Computed values

* Ti-Mo-Co compound Ti3MoCo2, slab model of the (101) surface, thickness ≈ 9 Å, indexed as {310} in the underlying cubic cell: r2SCAN mean density of states in a window of roughly ±0.2 eV centred on EF 1.023 states/eV per atom
* strontium aluminum oxide (SrAl4O7) [C2/c], Ag-on-Sr substitution (Ag_Sr), site fraction 1/4: r2SCAN energy of substitution 8.06 eV
* SnPtS2Se2, neutral S-on-Se antisite (next to 1 Pt and 2 Sn) in a sheet, 36-atom cell: HSE06 (remark: doubtful) CBM depth below vacuum 4.33 eV
* barium gold germanide (Ba4Au5Ge3) [Cm], neutral Ba vacancy (V_Ba) (next to 6 Au, 1 Ba and 6 Ge), 36 atoms per supercell: r2SCAN+rVV10+SOC mean density of states in a window of roughly ±0.4 eV centred on EF 0.397 states/eV per atom
* Cd2ZnO3 [Imm2]: r2SCAN+D4 heat of formation -1.34 eV atom⁻¹
* strontium bismuth oxide (SrBi2O6) [P-31m]: PBEsol electron effective mass m* 0.37 mₑ
* 4Hb-TaS2 [P63/mmc], Na substituting for Ta (site 2 of 2), 1 in 12: r2SCAN+SOC (remark: doubtful: it includes the strain energy of another functional's geometry) energy of substitution 3.25 eV
* YRhNiB2C [I-4m2], (100) surface, 5.4 Å film: TM (remark: doubtful: it includes the strain energy of another functional's geometry) surface energy 2.60 J/m²
* palladium nickel selenide (PdNi3Se6) [R3], neutral Ni vacancy (V_Ni) (site 2 of 3), vs. pure elements, 30 atoms/cell: SevenNet-0 (machine-learned potential) formation energy 1.12 eV
* fcc Ag(311), 4.9 Å thick film: LDA work function Φ 4.72 eV [experiment: Ag (Fm-3m): work function = 4.3 eV (approximate)]
* Nb-Rh-Pt-Cu compound NbRhPtCu [I-4m2]: HSE06 (remark: doubtful: it includes the strain energy of another functional's geometry) heat of formation -0.63 eV atom⁻¹
* Ti-Pt-Au-Cu compound TiPtAuCu [I-4m2], (100) face, 9.7 Å thick film: PBEsol+DMFT largest lasting magnetic moment of any d shell in the paramagnetic regime 0.275 Bohr magnetons, max. instantaneous d moment 1.624 Bohr magnetons, effective mass enhancement 1.166